Computed values

With HSE06 on r²SCAN geometries, we obtain for As_Si at a 60-degree perfect dislocation in silicon [#227] (Burgers vector 1/2⟨110⟩, line along ⟨110⟩, glide plane (111), core structure: glide set, with a 5/7 ring and its core atoms paired along the line, one defect per 15.4 Å of line) (remark: the same calculation in r2SCAN missed its lab check) a defect–dislocation binding energy for q = +1, positive for attraction of 0.27 eV. With HSE06 on r²SCAN geometries, we obtain for As substituting for Ga at an undissociated screw dislocation in gallium(III) arsenide [#216] (Burgers vector 1/2⟨110⟩, line along ⟨110⟩, core structure: glide set, reconstructed with a double period, one defect per 16.0 Å of line) (remark: the same calculation in r2SCAN missed its lab check in Si) a binding energy to the dislocation (positive = attractive) for a mid-gap Fermi level, charge state 0 at the core and +1 in the bulk of 1.35 eV, a defect–dislocation binding energy for q = +2, positive for attraction of 1.29 eV, a defect–dislocation binding energy for q = +1, positive for attraction of 1.25 eV and a defect–dislocation binding energy for q = 0, positive for attraction of 1.53 eV. With RPBE, we obtain for Y on Co's site at the basal ⟨a⟩ edge dislocation in Co [P63/mmc] (Burgers vector 1/3⟨11-20⟩, line along ⟨1-100⟩, glide plane (0001), one defect per 8.7 Å of line) (remark: the same calculation in r2SCAN missed its lab check in other metals) a segregation energy to the dislocation, sign chosen so that positive means attraction of 1.35 eV. Calculations on C substituting for Si at the C-core 90° basal Shockley partial dislocation in silicon carbide [#186] (4H polytype, Burgers vector 1/3⟨1-100⟩, line along ⟨11-20⟩, glide plane (0001), core structure: glide set, with the double-period reconstruction, one defect per 12.3 Å of line) with DFT (r2SCAN) (remark: this method missed its lab check in Si) yield a defect–dislocation binding energy at EF = EV + 0.48 eV, positive for attraction of 1.01 eV and a defect–dislocation binding energy at EF = EV + 2.4 eV, positive for attraction of 1.01 eV. Calculations on Sn substituting for Ga at an undissociated basal screw dislocation in gallium(III) nitride [#186] (Burgers vector 1/3⟨11-20⟩, line along ⟨11-20⟩, core structure: shuffle set, in the middle of a six-membered ring, one defect per 12.7 Å of line) with DFT (r2SCAN) (remark: this method missed its lab check in Si) yield a defect–dislocation binding energy at EF = EV + 0.16 eV, positive for attraction of 0.55 eV and a defect–dislocation binding energy at EF = EV + 2.15 eV, positive for attraction of 0.55 eV. With dielectric-dependent r²SCAN hybrid on r²SCAN geometries, we obtain for S substituting for N at an undissociated basal screw dislocation in aluminum nitride [#186] (Burgers vector 1/3⟨11-20⟩, line along ⟨11-20⟩, core structure: shuffle set, in the middle of a six-membered ring, one defect per 12.4 Å of line) (remark: the same calculation in r2SCAN missed its lab check in Si) a defect–dislocation binding energy for q = +1, positive for attraction of 1.27 eV.